Simulation summary

r²SCAN run on AgWSr2O6 (C2/m, No. 12) finished: cell parameter a = 10.26 Å, lattice parameter b = 5.571 Å, lattice constant c = 5.647 Å, calculated density = 6.747 g/cm³, average nearest-neighbor distance ⟨dNN⟩ = 2.052 Å, ∠(a, c) of the conventional cell = 120.9 deg
GGA-PBEsol run on AuZnSb (P63mc, No. 186), +1.5% biaxial strain in the (0001) plane finished: cell parameter a = 4.377 Å, lattice constant c = 7.836 Å, calculated density = 9.814 g/cm³, average nearest-neighbor distance ⟨dNN⟩ = 2.651 Å, minimum first-shell distance around Zn = 2.613 Å, d_max from Zn to its first coordination shell = 2.613 Å